trigonal AlGaP2 (11-20) (space group P3m1) (t_film = 7.7 Å) was studied in rSCAN (remark: doubtful: it includes the strain energy of another functional's geometry), where its surface energy γ equals 0.9 J m-2.